Calculated properties

1. La/Nb co-doped tetragonal ZrO₂ (P42/nmc) with 12.5% La and 12.5% Nb on the cation sites, unstressed, disorder represented by a single Zr₂₄La₄Nb₄O₆₄ quasirandom cell: r2SCAN meta-GGA (remark: the same calculation in r2SCAN+rVV10 missed its lab check; the tetragonal cell is distorted, and is tetragonal only on average) mean static permittivity (at fixed strain) 38.0, lowest principal static permittivity (at fixed strain) 24.2, middle principal static permittivity (at fixed strain) 44.0, highest principal static permittivity (at fixed strain) 45.9
2. perovskite SrTiO3 with 2 Gd for Sr and 1 Sr vacancy in 4 formula units, lowest arrangement found, stress-free, space group Pm, pseudocubic axes a ≤ b ≤ c, single domain at 0 K and fixed strain: r2SCAN+rVV10 with PBEsol's Born charges and ε∞ (remark: this method missed its lab check; the cell is polar, so this may be a frozen ferroelectric's response; omits the quantum motion that keeps real SrTiO3 non-polar) mean static permittivity 59.9, static permittivity along a 55.4, static permittivity along b 35.5, static permittivity along c 88.9
3. monoclinic (P21/c) HfO2 with Gd on 6.25% of the cation sites and Ta on 6.25% of the cation sites, stress-free, one quasi-random Hf28Gd2Ta2O64 cell: r2SCAN meta-GGA mean static permittivity (at fixed strain) 18.5, lowest principal static permittivity (at fixed strain) 15.1, middle principal static permittivity (at fixed strain) 19.3, highest principal static permittivity (at fixed strain) 21.1
4. t-HfO₂:Dy (P42/nmc) with 12.5% Dy on the cation sublattice and 3.12% charge-compensating V_O on the O sublattice, unstressed, disorder represented by a single Hf₂₈Dy₄O₆₂ quasirandom cell: r2SCAN meta-GGA (remark: the same calculation in r2SCAN+rVV10 missed its lab check; the tetragonal cell is distorted, and is tetragonal only on average; the cell is held, and may deform if free) mean static permittivity (at fixed strain) 37.4, lowest principal static permittivity (at fixed strain) 29.0, middle principal static permittivity (at fixed strain) 33.5, highest principal static permittivity (at fixed strain) 49.6
5. La-substituted m-phase Hf₀.₅Zr₀.₅O₂ (P21/c) with a La cation fraction of 12.5% and a compensating O-vacancy fraction of 3.12%, epitaxially strained to the (111) plane of the polar phase at +2% biaxial strain, in its own lowest-energy orientation, single Hf₁₄Zr₁₄La₄O₆₂ SQS: r2SCAN meta-GGA (remark: not checked against measurements) mean static permittivity (at fixed strain) 21.7, static permittivity normal to the film (at fixed strain, with its long axis at about 55° to the film's normal, its twofold axis at about 55° to the film's normal and the normal within its obtuse angle) 21.7, mean optical permittivity 4.73, lowest principal static permittivity (at fixed strain) 18.9, middle principal static permittivity (at fixed strain) 22.1, highest principal static permittivity (at fixed strain) 24.0
6. CaTiO₃ in the perovskite structure with 6 Y and 6 Al substituting for Ca and Ti, respectively, per 8 f.u., one quasi-random cell, stress-free, space group Pm, pseudocubic axes a ≤ b ≤ c, single domain at 0 K and fixed strain: DFT (PBEsol) (remark: the same calculation in r2SCAN+rVV10 missed its lab check; the perovskite cell's tilts and polarity may come from its cation order; r2SCAN+rVV10 overestimates undoped CaTiO3's permittivity) mean static permittivity 22.5, static permittivity along a 25.5, static permittivity along b 21.4, static permittivity along c 20.6
7. CaZrO₃ (perovskite), single-domain (110) film, -2% biaxial epitaxial strain, Pnma, apc ≤ bpc, at 0 K and constant strain: DFT-LDA (remark: not checked against measurements) mean static permittivity 30.2, static permittivity normal to the film 28.0, static permittivity along a 27.4, static permittivity along b 27.4, static permittivity along c 35.6
8. Ca-substituted m-phase Hf₀.₅Zr₀.₅O₂ (P21/c) with a Ca cation fraction of 3.12% and a compensating O-vacancy fraction of 1.56%, epitaxially strained to the (111) plane of the polar phase at +3% biaxial strain, in its own lowest-energy orientation, single Zr₁₆Hf₁₅CaO₆₃ SQS: DFT-LDA (remark: not checked against measurements) mean static permittivity (at fixed strain) 19.5, static permittivity normal to the film (at fixed strain, with its long axis at about 55° to the film's normal, its twofold axis at about 55° to the film's normal and the normal within its obtuse angle) 19.9, mean optical permittivity 5.21, lowest principal static permittivity (at fixed strain) 16.1, middle principal static permittivity (at fixed strain) 20.6, highest principal static permittivity (at fixed strain) 21.8
9. rutile TiO2 with 1 Ba for Ti and 1 O vacancy in 8 formula units, lowest arrangement found, stress-free, space group Cm, the ideal rutile cell's axes a ≤ b, single domain at 0 K and fixed strain: DFT-LDA (remark: the same calculation in r2SCAN+rVV10 missed its lab check; the rutile cell is partly reconstructed; undoped rutile TiO2 comes out much too soft) mean static permittivity 23.8, static permittivity along a 22.7, static permittivity along b 22.7, static permittivity along c 26.0
10. monoclinic (P21/c) ZrO2 with uncompensated vacancies on 4.69% of the O sites, stress-free, Zr32O61 cell: DFT-LDA (remark: not checked against measurements; the gap is narrow, which makes responses unsure) mean static permittivity (at fixed strain) 20.4, mean optical permittivity 6.55, lowest principal static permittivity (at fixed strain) 16.4, middle principal static permittivity (at fixed strain) 21.4, highest principal static permittivity (at fixed strain) 23.4
11. a (001) superlattice of rock-salt MgO and CaO, 3 and 1 cation planes in turn, stress-free, space group P4/mmm, pseudocubic axes a ≤ b, single domain at 0 K and fixed strain: DFT (PBEsol) (remark: not checked against measurements; r2SCAN+rVV10 misses the rise in permittivity seen in real (Be,Mg)O films) mean static permittivity 16.7, static permittivity normal to the layers 14.8, static permittivity along a 17.6, static permittivity along b 17.6, static permittivity along c 14.8
12. Sn-substituted rutile TiO₂ (1 Sn_Ti per 16-f.u. cell), stress-free, space group Fmmm, the ideal rutile cell's axes a ≤ b, single domain at 0 K and fixed strain: DFT-LDA (remark: the same calculation in r2SCAN+rVV10 missed its lab check; functionals disagree over twofold along one direction; functionals disagree on whether it's polar; undoped rutile TiO2 comes out much too soft) mean static permittivity 289, static permittivity along a 252, static permittivity along b 252, static permittivity along c 362